crystal & symmetry & system & method & remark & result \\
\hline
the gas-phase dissociative electron attachment e⁻ + SnH2(C2H4) → SnH(C2H4) + H⁻ & - & - & ωB97M-V//ωB97X-D3(BJ) & not checked against measurements & thermochemical threshold Eth(0 K) 1.85 eV \\
Al13Ba7 & P-3m1, trigonal & r2SCAN-relaxed structure & LAK + Boltzmann transport with a constant mean free path & the same calculation in r2SCAN missed its lab check; a component's sign depends on the scattering that is assumed; so anisotropic that a polycrystal's value can lie far from the mean & ordinary RH at 295 K (H ∥ a, low-field limit, negative if electron-like) 4.37 ×10⁻¹⁰ m³/C; ordinary weak-field Hall coefficient at 295 K with the field along the c axis (negative for electron-like carriers) 2.83 ×10⁻¹⁰ m³/C; orientation-averaged normal Hall coefficient at 295 K (low field, negative for n-type conduction) 3.85 ×10⁻¹⁰ m³/C \\
isolated neutral Cl–Ge atom pair & - & lowest-energy state found, with respect to the isolated atoms & scalar-relativistic CCSD(T) & not checked against measurements & potential energy of interaction with the atoms 0.9 Å apart 133.0 eV; potential energy of interaction with the atoms 1 Å apart 87.72 eV; potential energy of interaction with the atoms 1.1 Å apart 57.42 eV; potential energy of interaction with the atoms 1.2 Å apart 36.56 eV; potential energy of interaction with the atoms 1.3 Å apart 22.27 eV; potential energy of interaction with the atoms 1.4 Å apart 12.65 eV \\
loss of one I atom from adsorbed SiH2I2 to the surface, forming SiH2I* and I*, on Si-terminated CoSi2(111) & - & - & harmonic transition-state theory on r2SCAN+rVV10//rev-vdW-DF2 & the same calculation in rev-vdW-DF2 missed its lab check on barriers & log10 of the forward rate coefficient in s⁻¹ at 200 °C 10.1; log10 of the forward rate coefficient in s⁻¹ at 300 °C 10.5; log10 of the forward rate coefficient in s⁻¹ at 400 °C 10.8; log10 of the reverse reaction rate per site in s⁻¹ at unit coverages and 300 °C -3.1; log10 of the reactive sticking coefficient at 300 °C -2.0 \\
AsGa & - & substitutional Ru on the Ga site, in the q = +1 charge state & r2SCAN & - & distance of the ruthenium atom from its nominal lattice position 0.00 angstrom \\
S adatom on Ru(0001) & - & - & r2SCAN+rVV10 & not checked against measurements & adatom adsorption energy, E_ads = E(slab+atom) − E(slab) − E(atom) -6.033 eV \\
B-O5Ta2 & - & N interstitial & r2SCAN & this charge state isn't settled & shortest N–O bond length, q = +3 1.26 angstrom; shortest N–O bond length, q = -1 1.46 angstrom; shortest N–Ta bond length, q = -3 2.11 angstrom \\
a free-standing (011) film of 8 cation layers cut from polar orthorhombic (Pca21) HfO2 & - & polar axis c, with 1 × (O²⁻ added on the positive face and O²⁻ taken off on the negative face) per 37 Å² cell & HSE06 on r2SCAN+rVV10 geometries & not checked against measurements; it may have no barrier to the lower form; only metastable; the k-mesh can miss a band edge & χ (bulk CBM, P⁺ surface) 1.91 eV; EA (bulk band edge, negative polar face) 0.10 eV \\
breakdown of CH3NCH already adsorbed on Al/Rh-terminated RhAl(110) into CH3N* and CH* & - & - & harmonic transition-state theory on r2SCAN+rVV10//rev-vdW-DF2 & the same calculation in rev-vdW-DF2 missed its lab check on barriers & log10 of the forward rate coefficient in s⁻¹ at 200 °C -3.4; log10 of the forward rate coefficient in s⁻¹ at 300 °C -0.5; log10 of the forward rate coefficient in s⁻¹ at 400 °C 1.5; log10 of the reverse reaction rate per site in s⁻¹ at unit coverages and 300 °C 2.5 \\
bare (100) face of TiN & - & reaction Ru(dmbd)(CO)3 → Ru(dmbd)(CO)2* + CO* (Ru(dmbd)(CO)3 = tricarbonyl(2,3-dimethylbutadiene)ruthenium) at a full inhibitor layer of ethanol (bound by EtOH → C2H5O* + ½ H2; 6.7 per nm²), at a gas pressure of 10 Pa, in a 1.78 nm² simulation cell & transition-state theory on optB88-vdW//r2SCAN+rVV10 & not checked against measurements; an unconfirmed saddle; the product can fall back, so it assumes a further step that takes 1 s; with estimated vibrations & log10 of the site-normalized net reaction rate in s⁻¹ at 150 °C, with competing channels neglected -25.3; log10 of the site-normalized net reaction rate in s⁻¹ at 250 °C, with competing channels neglected -23.6; log10 of the site-normalized net reaction rate in s⁻¹ at 350 °C, with competing channels neglected -22.4 \\
bare (110) face of RuAl & - & surface Ru atom (bonded to 6 Al and 4 Ru, and to C of the adsorbate; 0.1 Å above the adsorbate-free surface's top heavy atom; one of 2 alike) beside reacted HfCp(NMe2)3 (split into C11H22HfN3 (on Al and Ru) and H (on Ru)), adsorbed at an areal density of 1.00/nm² & r2SCAN ΔSCF on r2SCAN+rVV10 geometries & its lab check passed, but had no case like this; other products may be lower & EB(Ru 3d5/2) − EB(substrate Ru 3d5/2) -0.07 eV; Ru 3d5/2 initial-state shift vs. the substrate line 0.00 eV; Ru 3d5/2 core-level shift from the substrate line (final-state part only) -0.07 eV \\
an antiparallel bilayer of PtSe2 in AbC AcB stacking & - & at +4% biaxial strain, sites lettered from the bottom, anions in capitals & rev-vdW-DF2 with spin-orbit coupling & not checked against measurements & V_top − V_bottom (mean electrostatic potential at each layer's atoms) 68.4 mV \\
gas-phase electron-impact dissociative ionization BF2Br + e⁻ → Br⁺ + BF2 + 2e⁻ & - & - & CCSD(T)//ωB97X-D3(BJ) & not checked against measurements & thermochemical threshold Eth(0 K) 16.05 eV \\
otherwise H-covered GaN(0001), with one Al atom in the nearest like top site that isn't bonded to the site & - & reaction NH3(g) + CH3* → NH2* + CH4(g) (exchange with a surface group; the molecule's H atom bonds to the surface group's C atom, and the rest of the molecule stays on the surface) at a surface Ga atom, H on three top atoms in four, a neighbouring Ga bears H, 1.05 nm² cell & rev-vdW-DF2//r2SCAN+rVV10 & not checked against measurements & reactant adsorption energy (negative if bound) -1.79 eV; E(separated products) − E(separated reactants) -0.78 eV; energy of the adsorbed products relative to the separated reactants, before desorption -0.54 eV \\
the aqueous equilibrium [IrCl2(H2O)4]⁺ + Cl⁻ ⇌ [IrCl3(H2O)3] + H2O & - & - & ωB97M-V/SMD//B3LYP-D4 with no outer waters & this method missed its lab check; the method's mean absolute error on like measurements is 8.1 log units & log₁₀ K_bind (25 °C) 12.2; ΔG°_rxn(25 °C) -69.9 kJ mol⁻¹ \\
the reaction SiBr2CH3* → CH3* + SiBr2* on Si-terminated C54-TiSi2(111) & - & - & r2SCAN+rVV10//rev-vdW-DF2 & not checked against measurements & energy change of the surface reaction, each species adsorbed on its own 0.30 eV \\
gaseous WCl5(C2H4)⁻ & - & triplet, anion of: pentachloro(ethylene)tungsten & r2SCAN-D4//ωB97X-D3(BJ) & the singlet is spin-contaminated, so the true gap may differ much & singlet energy relative to the triplet (without ZPE) 0.10 eV \\
the gas-phase dissociative ionization e⁻ + HfF2Cl → HfF2 + Cl⁺ + 2 e⁻ & - & - & B2GP-PLYP-D3(BJ)//ωB97X-D3(BJ) & not checked against measurements; the spin-orbit correction may lower a closed shell slightly too much & thermochemical threshold Eth(0 K) 17.98 eV \\
SiTi & Pnma, orthorhombic & (001) facet, outer planes as cut: Ti/Si/Si/Ti at depths of 0.0/0.1/1.1/1.2 Å, axes: 6.5 × 3.6 × 5.0 Å & rev-vdW-DF2 & not checked against measurements & specific surface energy 2.11 J m-2 \\
beta-Ga2O3 & C2/m, monoclinic & substitutional N on the O site adjacent to an O vacancy, charge +2, spin 1/2, on the O site with 4 Ga at a mean 2.01 Å and the O site with 3 Ga at a mean 1.87 Å, about C1 symmetry, nucleus: Ga with 4 O at 1.85 to 2.08 Å and 1 N at 1.93 Å, 1.93 Å from the atom with the most spin & PBEsol on HSE06 geometries & - & e²qQ/h for ⁶⁹Ga 28.0 MHz; net unpaired spin inside the atomic Voronoi polyhedron -0.001 electrons \\
layer-doped t-HfO2 (P42/nmc, Zr cation fraction 25%, adjacent cation planes parallel to the polar phase's bc plane filled in succession) & - & unstrained Hf24Zr8O64 supercell & r2SCAN+rVV10 & - & pseudocubic short-axis length 5.055 angstrom; intermediate edge length of the pseudocubic cell 5.055 angstrom; longest pseudocubic lattice parameter 5.184 angstrom \\
amorphous InGaZnO4 with 6.9 OH groups/nm² & - & surface Ga atom (bonded to 4 O, and to N of the adsorbate; 1.1 Å below the adsorbate-free surface's top heavy atom) beside the adsorbed product of the step O-In(NMe2)2* + H2O → O-In(NMe2)(OH)* + HNMe2 (earlier: In(NMe2)3 monomer binds at O-H and loses NMe2 as HNMe2), adsorbed at an areal density of 0.86/nm² & r2SCAN ΔSCF on r2SCAN+rVV10 geometries & its lab check passed, but had no case like this; one small patch, and a learned potential made the glass; the surface is metastable, as it has a lower form; the product may have lower forms & EB(Ga 2p3/2) − EB(substrate Ga 2p3/2) 0.15 eV; Ga 2p3/2 initial-state shift vs. the substrate line -0.09 eV; Ga 2p3/2 core-level shift from the substrate line (final-state part only) 0.24 eV \\
OH-terminated anatase TiO2(001) (4.7 terminal OH nm⁻²) & - & surface O atom (bonded to 2 Ti, and to Hf of the adsorbate; 0.9 Å below the adsorbate-free surface's top heavy atom) beside reacted Hf(NMe2)4 (turned into C8H25HfN4 (with H from the slab, on O and Ti)), adsorbed at an areal density of 0.78/nm² & PBEsol ΔSCF on r2SCAN+rVV10 geometries & its lab check passed, but had no case like this; the real surface's full reconstruction is left out; other products may be lower & O 1s XPS binding energy referred to the vacuum level of the surface before adsorption and calibrated to a single measured peak 536.28 eV; EB(O 1s) − EB(substrate O 1s) 0.60 eV \\
2-butyne adsorbed on hydroxylated α-Al2O3(0001), with 15.3 bridging OH per nm² & - & coverage 0.73 × 10¹⁴ cm⁻², molecular state & r2SCAN+rVV10 & - & total Bader charge summed over the adsorbate atoms, net of nuclear charge 0.02 e; ΔE_vac on adsorption 0.01 eV \\
AlTi & P4/mmm, tetragonal & isolated 0.46 nm thick (111) slab, 2 atomic layers thick, transport along [11-2] at 300 K, indices refer to the four-atom unit cell & r2SCAN & not checked against measurements; a lower magnetic state may have been missed; magnetic here, unlike the bulk, perhaps spuriously & ballistic conductance per unit width at E − EF = -0.2 eV 3.27 G₀/nm; ballistic conductance per unit width at E − EF = -0.1 eV 3.94 G₀/nm; ballistic conductance per unit width at E − EF = +0.1 eV 4.65 G₀/nm; ballistic conductance per unit width at E − EF = +0.2 eV 4.41 G₀/nm \\
polar dissociation of an isolated NiH2 molecule to NiH⁺ and H⁻ by electron impact & - & - & ωB97M-V//ωB97X-D3(BJ) & not checked against measurements; a ground state's spin is unsure & thermochemical threshold Eth(0 K) 9.78 eV \\
Ta2AlC & P63/mmc & Cu on C's site & r2SCAN & - & local magnetic moment on Cu 0.0 μ_B; defect relaxation volume 12.2 Å3; shortest copper-tantalum distance 2.34 angstrom \\
gas-phase dissociative ionization e⁻ + SiMe3F → SiMe3 + F⁺ + 2 e⁻ & - & - & r2SCAN-D4//ωB97X-D3(BJ) & not checked against measurements & thermochemical threshold Eth(0 K) 24.24 eV \\
aqueous conversion of [Fe(C3H3O4)(H2O)5]²⁺ (octahedral, sextet, ligand bound by 1 carboxyl O, protonated at carboxyl O) to [Fe(C3H3O4)(H2O)4]²⁺ (octahedral, sextet, ligand bound by 2 carboxyl O, protonated at carboxyl O) & - & balanced by liquid water; ligand, in any protonation state: malonate & ωB97M-V/SMD//B3LYP-D4 with no outer waters & not checked against measurements & standard-state Gibbs free energy change (25 °C) -0.6 kJ mol⁻¹ \\
P21/c-phase Hf0.5Zr0.5O2 with 3.12% of cation sites Y, 3.12% of cation sites Ga and 1.56% of O sites vacant to compensate charge & - & relaxed lattice parameters and positions (zero stress), one Hf15Zr15YGaO63 SQS, no configurational averaging & LDA & not checked against measurements & relative energy with respect to the ferroelectric Pca2_1 phase -36.2 meV per formula unit \\
O at an interstitial site in a-In2O3 & - & site where the 0 charge state forms a peroxide anion, one O coordinated to three In at 2.17, 2.46 and 2.46 Å, the other to two In at 2.12 and 2.22 Å & HSE06 & a learned potential made the glass; not checked against measurements, and a related check on crystals missed; one site in one model; includes a lasting rearrangement of the glass & transition level ε(2-/0) measured from the VBM 1.69 eV \\
the aqueous cleavage of the Si-O bond of SiF3-OSi(CH3)3 (a cluster model of a silylated oxide or low-k film) by HF with H3O⁺ & - & 3 further explicit waters, etchant at 1 mol/L, its parts already together, associative path & ωB97M-V/C-PCM//B3LYP-D4 & this method missed its lab check; the change with temperature is unreliable & lg(k/s⁻¹) per bond from Eyring theory at 80 °C and c(preassociated etchant) = 1 mol/L -0.8 \\